DFT results

HSE06 run on Ba2Ti11O24 (P1, No. 1) finished: computed electronic band gap = 4.40 eV